crystal  space group  case  theory  remark  result
rutile GeO2  P4_2/mnm, No. 136  Ni_Ge center, charge 0, atom: O with 1 Ni at 1.87 Å and 2 Ge at 1.87 to 1.91 Å, 1.9 Å from the defect  r2SCAN ΔSCF  such values missed their lab check  core-level O 1s binding-energy shift (relative to the perfect crystal) -0.36 eV; initial-state part of the O 1s shift (relative to the perfect crystal) 0.18 eV; final-state (screening) part of the O 1s shift (relative to the perfect crystal) -0.54 eV
AlSb  F-43m  (111) surface, 21.4 Å slab, with a stepped cut in a cell of 8.73 × 8.73 Å at 60°, on one of the slab's two faces, for the outermost Al atom  r²SCAN  the clean faces are a reconstruction, which may need heat to form; may depend on the slab's thickness  Bader charge 1.30 e; shortest Al-Sb distance 2.679 Å
O-site N near the a-Al2O3/a-InGaZnO4 interface  -  5.2 Å into the amorphous Al2O3 from interface 2, at a site bonded to 3 Al, Fermi level at the VBM of amorphous InGaZnO4, against N2 molecules and O2 molecules  HSE06  one site in one model; includes a wider rearrangement of the stack; not converged with the cell's size; an unsure charge correction; not checked against measurements  formation energy (charge +5) -4.87 eV; formation energy (charge +3) -0.49 eV
a-In–Ga–Zn–O with cation ratio In:Ga:Zn = 2:1:3  -  O atom (bonded to 2 In and 1 Ga; 3.82 Å from the defect) at interstitial H (charge +1; as a hydroxyl; nearest metals Zn at 2.4 Å, In at 2.7 Å, In at 2.7 Å, Zn at 2.9 Å and Zn at 3.0 Å)  r²SCAN  not checked against measurements; a learned potential made the glass; without the cell's charged background, about 0.2 eV higher per unit of positive charge; with the core hole its sign may differ  initial-state O 1s binding-energy shift (relative to its element's mean in the defect-free film) -0.04 eV; initial-state O 1s binding-energy shift (relative to the same atom without the defect) 0.36 eV
unsupported ultrathin film of rutile-phase TiO2 (P42/mnm) consisting of 6 cation planes parallel to (110)  -  p(2×1), clean surfaces, 1 substitutional Be at Ti sites with 1 O vacancy per 38 Å² cell, dopants in the surface cation layer  PBEsol on r2SCAN+rVV10 geometries  not checked against measurements  solution energy (taking up wurtzite BeO and giving off rutile TiO2) 1.170 eV per Be; change on doping in the vacuum-level step (face near the dopants minus far face) 0.09 eV
hydroxylated monoclinic ZrO2(-111) surface (4.5 bridging OH/nm²)  -  C atom (in C6H16HfN2; bonded to 3 H and N; one of 2 alike) of the adsorbed product of the step O-H* + O-Hf(NEtMe)3* → (O)2Hf(NEtMe)2* + HNEtMe (earlier: Hf(NEtMe)4 binds at O-H and loses NEtMe as HNEtMe), at a coverage of 0.75/nm²  HSE06 ΔSCF on r2SCAN+rVV10 geometries  not checked against measurements; the product may have lower forms  core-level C 1s binding-energy shift (relative to C bonded to 3 H and N in gaseous Hf(NEtMe)4, a mean over 4 such atoms) -0.82 eV
RuSi  Pm-3m, No. 221  vacancy-mediated migration of yttrium, substituting for Ru, as a complex with a vacant Ru site  RPBE on r2SCAN geometries  the same calculation in r2SCAN missed its lab check; may not be converged with the cell's size; an upper bound  activation energy of diffusion at a fixed vacancy concentration 2.47 eV
rutile GeO2 (P42/mnm) with Si on 2.08% of the Ge sites (7.5×10²⁰ cm⁻³)  -  periodic array of neutral dopants, at the undoped r2SCAN lattice, no spin-orbit coupling  TASK on r2SCAN geometries  the same calculation in HSE06 missed its lab check  calculated change in the band gap on doping (between the host-like band edges) 0.003 eV
reaction of HCl with GaCl2(H2O)–NH2 (model compound for GaN) that cleaves the Ga–N linkage in aqueous solution  -  via initial addition of the incoming ligand to the metal, 1 M etchant as a preformed complex, 3 added explicit waters  ωB97M-V/SMD//B3LYP-D4  this method missed its lab check; includes the metal's uptake of water; the metal may hold too few waters  electronic energy of the first transition state relative to the separated reactants (Ga-Cl forms) -58.4 kJ/mol; electronic energy of the second transition state relative to the separated reactants (Ga-N breaks and H transfer) -16.5 kJ/mol
a-HfO2 (6.7 F/nm²)  -  surface Hf atom (bonded to 6 O, and to Cl of the adsorbate; 4.0 Å below the adsorbate-free surface's top heavy atom) beside intact adsorbed Cl2, at a coverage of 0.84/nm²  r2SCAN ΔSCF on r2SCAN+rVV10 geometries  its lab check passed, but had no case like this; one small patch, and a learned potential made the glass; the surface is metastable, as it has a lower form; less sure for a transition metal in a compound  core-level Hf 4f7/2 binding-energy shift (relative to the substrate's own line) 0.01 eV; initial-state part of the Hf 4f7/2 shift (relative to the substrate's own line) -0.03 eV; final-state (screening) part of the Hf 4f7/2 shift (relative to the substrate's own line) 0.04 eV
CF2/Au(111), clean surface  -  molecular adsorbate, areal density 0.86 nm⁻²  r2SCAN+rVV10  this method missed its lab check; the real surface's reconstruction is left out  adsorption energy (negative if bound) -1.41 eV
β-Si3N4(0001) with 6.0 NH2/nm² and 6.0 NH/nm²  -  band of the rock of CH2 bonded to C and Ru (mixed with the rock of CH3 bonded to C; twist of CH2 bonded to C and Ru; one mode per cell) at the reacting site after the step Ru(dmbd)(CO)3 → Ru(dmbd)(CO)2* + CO (dmbd = 2,3-dimethylbutadiene), A_cell = 1.5 nm²  r2SCAN+rVV10  such values missed their lab check in r2SCAN+rVV10; the product may have lower forms  harmonic wavenumber 1201 cm-1
H2PO4⁻-mediated Ta–O bond scission in the Ta2O5 model cluster TaO(OH)2-OTaO(OH)2 in water  -  explicit solvation by 3 further H2O, 1 mol dm⁻³ etchant, mechanism in which the metal first coordinates the new ligand  ωB97M-V/SMD//B3LYP-D4  this method missed its lab check; includes the metal's uptake of water; the metal may hold too few waters; forms with a further bridge, which can be much lower, were left out  Gibbs energy of the product complex relative to the separated reactants (25 °C) -82.4 kJ/mol
interface-adjacent H interstitial in the Al2O3/In0.5Ga0.5As(110) heterostructure  -  8.0 Å into the In0.5Ga0.5As from interface 2, the lower (110) face of In0.5Ga0.5As against Al2O3, bonded to 1 As at charge +1, bonded to 1 Ga at charge -1  HSE06  one site in one model; this method missed its lab check  isotropic As-75 hyperfine coupling of the atom with the most spin (charge state 0) 393.3 MHz
amorphous Hf2Si2O5N2 network  -  reaction Si-N + HBr → Si-Br + H-N of one molecule with one Si-N bond, at one 1.75 Å bond picked for a low transition state and as typical, with the attacked Si bonded to 2 O and 2 N, and the leaving N to 3 Si at angles of 110° and 120° to the bond  PBE0-D3(BJ) on r2SCAN+rVV10 geometries  a learned potential made the glass; the attacked bond doesn't fully break  calculated gap of the cell at Γ (in the product) 4.93 eV
reaction of WO(OH)2F2 with H2O to form WO(OH)3F and HF in the gas phase  -  -  PBE0-D3(BJ)//ωB97X-D3(BJ)  the same calculation in ωB97M-V missed its lab check on activation energies; the saddle lies below the separated products  activation enthalpy at 298 K (from separated reactants, singlet path) -3.2 kJ/mol
N interstitial diffusion within the plane of the Σ5 (210)[001] symmetric tilt GB in CsCl-type RuAl  -  -  RPBE  not checked against measurements  migration barrier (along [001]) 0.35 eV; migration barrier (along [1-20]) 1.77 eV; migration barrier in the easiest direction minus the bulk's -1.29 eV; migration barrier in the easiest direction minus the bulk's, plus the segregation energy -1.42 eV
zinc blende InP  -  Au_i center, charge +1, defect conc. 1E20 cm-3, w/o free-carrier scattering  HSE06 (partly with r2SCAN force constants) + T-matrix and Boltzmann transport  the same calculation in r2SCAN missed its lab check on dopants that give free carriers; the defect's scattering is probably a little low; rough, as an atom is too loosely held to be harmonic  lattice thermal conductivity at 300 K (with only the defect's force-constant change, as if it had no mass) 22.1 W/(m K)
a-In–Ga–Zn–O with cation ratio In:Ga:Zn = 1:1:4  -  O atom (bonded to 2 In and 2 Zn; 3.10 Å from the defect) at interstitial H (charge -1; as a hydroxyl; nearest metals Zn at 2.5 Å, In at 2.6 Å, Zn at 2.9 Å, In at 2.9 Å and Zn at 3.4 Å)  r²SCAN  such values missed their lab check; a learned potential made the glass; metals trap two of the electrons, and in HSE06 such forms are almost never as stable as charge +1; includes a lasting rearrangement of the glass  quadrupole coupling C_Q of ¹⁷O 3.43 MHz; field-gradient asymmetry η 0.46
theta-Al2O3  C2/m  vacancy of O next to a vacancy of O, charge -1, spin 1/2, on the O site with 3 Al at a mean 1.83 Å and the O site with 3 Al at a mean 1.79 Å, about C1 symmetry, nucleus: O with 4 Al at 1.84 to 2.00 Å, 4.42 Å from the atom with the most spin  PBEsol on HSE06 geometries  -  isotropic ¹⁷O hyperfine coupling a -44.9 MHz; axial ¹⁷O hyperfine coupling b (A∥ = a + 2b) -2.62 MHz; quadrupole coupling eQVzz/h of ¹⁷O -0.56 MHz; net spin on the atom (in its Voronoi cell) 0.025 electrons
ZrC  Fm-3m, No. 225  Au_Zr center, chemical potentials bounded by the elemental phases or spontaneous vacancy formation, competing compounds not considered  r²SCAN  not checked against measurements  solution energy (Zr-rich, Au from bulk Au) 6.16 eV; solution energy (C-rich, Au from bulk Au) 5.01 eV
gas-phase abstraction from Si(OCH3)4 by atomic chlorine to form Si(OCH2)(OCH3)3 and HCl  -  -  ωB97M-V//ωB97X-D3(BJ)  -  reaction enthalpy at 298 K -27.1 kJ/mol; Gibbs energy of reaction at 100 °C and 1 bar -41.4 kJ/mol; Gibbs energy of reaction at 200 °C and 1 bar -45.7 kJ/mol; Gibbs energy of reaction at 300 °C and 1 bar -50.2 kJ/mol; Gibbs energy of reaction at 400 °C and 1 bar -54.9 kJ/mol
a-In-Ga-O (cation ratio In:Ga = 1:5)  -  Ga atom (with a share of the trapped electrons; neighbours O at 1.87 and 1.92 Å; H at 1.69 Å; nearest metal Ga at 2.47 Å; 1.69 Å from the defect) at an O vacancy with one H 2.8 Å away (charge -1; as H on metal; the missing O was bonded to 3 Ga; the metals nearest to the vacant site are Ga at 1.5 Å, Ga at 1.7 Å, Ga at 2.2 Å, Ga at 3.2 Å and Ga at 3.3 Å)  r²SCAN  such values missed their lab check; a learned potential made the glass; metals trap two of the electrons, and in HSE06 such forms are almost never as stable as charge +1  quadrupole coupling C_Q of ⁷¹Ga -20.8 MHz; field-gradient asymmetry η 0.76
O vacancy near the interfaces of HfO2 over SiO2 on Si(110)  -  Si(110)/a-SiO2 interface 1, upper Si face, 1.2 Å inside the SiO2, site with 2 nearest-neighbor Si  HISS  one site in one model; shallow levels aren't counted; the defect moves or rebonds away from this site  stable charge across the gap of Si 0.00 e
Co_i in amorphous Zr2Al2O7  -  charge state 0, averaged over cells  DD-PBE0 on r2SCAN geometries  not checked against measurements; a learned potential made the glass; charge or spin leaves the guest in some cells; a lower path may be missing  barrier to migrate 10 Å from its lowest site 1.90 eV
a free-standing (0001) film of 6 cation layers cut from wurtzite (P63mc) GaN  -  2×2 cell, with 4 × (OH⁻ added on the positive face and H⁺ added on the negative face) per 35 Å² cell  r2SCAN+rVV10  not checked against measurements; the relaxation didn't fully converge; includes the effect of the field from its faces' net charge  excess stress per face along the cell's 6.37 Å edge (positive if tensile) 2.65 N/m; excess stress per face perpendicular to the cell's 6.37 Å edge (positive if tensile) 2.52 N/m; magnitude of the shear excess stress per face along the cell's 6.37 Å edge 0.01 N/m
gas-phase protolysis NiCp2 + CH3CH2OH → Ni(CH3CH2O)Cp + CpH  -  -  transition-state theory with Eckart tunneling on PBE0-D3(BJ)//ωB97X-D3(BJ)  the same calculation in ωB97M-V missed its lab check on rates  log10 of the rate constant in cm³ molecule⁻¹ s⁻¹ (100 °C, high-pressure limit) -26.0; log10 of the rate constant in cm³ molecule⁻¹ s⁻¹ (200 °C, high-pressure limit) -23.5; log10 of the rate constant in cm³ molecule⁻¹ s⁻¹ (300 °C, high-pressure limit) -21.9; log10 of the rate constant in cm³ molecule⁻¹ s⁻¹ (400 °C, high-pressure limit) -20.7
the aqueous cleavage of the Si-Si bond of SiF3-SiF3 (a cluster model of silicon) by F⁻  -  3 further explicit waters, etchant at 1 mol/L, associative path  r2SCAN-D4/SMD//B3LYP-D4  this method missed its lab check; in ωB97M-V/SMD it lies below a neighboring minimum, so is no barrier from that side  Gibbs energy of the fourth transition state relative to the separated reactants (H transfer, 25 °C) -50.5 kJ/mol; Gibbs energy of the fifth transition state relative to the separated reactants (Si-O forms and 2 H transfers, 25 °C) -47.6 kJ/mol
hydroxylated wurtzite ZnO(0001), with 5.6 bridging OH per nm²  -  surface Zn atom (bonded to 4 O; 1.2 Å below the adsorbate-free surface's top heavy atom; one of 2 alike) beside intact adsorbed ClF3, coverage 0.92 per nm²  r2SCAN on r2SCAN+rVV10 geometries  the slab has an unscreened polarization field; partly dissociated, with a bond stretched by over 18%; at best metastable, as a reacted form is lower; a bond of the surface opens  Bader charge of Zn (ground state) 1.32 e; Bader charge of Zn (with the core hole, counting its charge) 1.88 e; range of the initial-state Zn 2p3/2 shifts over the like atoms (highest less lowest) 0.14 eV
a-Ga-Zn-O (cation ratio Ga:Zn = 5:1)  -  Ga atom (bonded to 4 O at 1.83 to 1.87 Å) (the highest in coupling of 3 such), sample 4, generated by quenching, no defect introduced  LAK on r2SCAN geometries  such values missed their lab check; a learned potential made the glass  quadrupole coupling C_Q of ⁷¹Ga 14.5 MHz
amorphous SiO2 with 4.1 OH groups/nm²  -  Cl atom (in Cl4W; bonded to W; one of 4 alike) of the adsorbed product of the step O-H* + O-WCl5* → (O)2WCl4* + HCl (earlier: WCl6 binds at O-H and loses Cl as HCl), at a coverage of 0.69/nm²  r2SCAN+rVV10  one small patch, and a learned potential made the glass; the surface is metastable, as it has a lower form; the product may have lower forms  bond length Cl-W 2.30 Å; height above the adsorbate-free surface's top heavy atom 2.1 Å
AlOs  Pm-3m, No. 221  substrate-free layer, 0.85 nm thick, parallel to the (110) plane, 4-monolayer film, J ∥ [1-10], 300 K  PBEsol + non-self-consistent spin-orbit coupling on rescaled r2SCAN geometries  not checked against measurements  ballistic conductance per width (Fermi level shifted by -0.2 eV) 8.76 G₀/nm; ballistic conductance per width (Fermi level shifted by -0.1 eV) 9.14 G₀/nm; ballistic conductance per width (Fermi level shifted by +0.1 eV) 9.10 G₀/nm; ballistic conductance per width (Fermi level shifted by +0.2 eV) 8.66 G₀/nm